Calculated properties

Crystal & Space group & Functional & Density of states N(E) averaged over approximately E$_{F}$ ± 0.2 eV [states/eV per atom] \\
\hline
tetragonal In$_{5}$NiPd$_{4}$ & P4/mmm & DFT-r2SCAN & 0.333 \\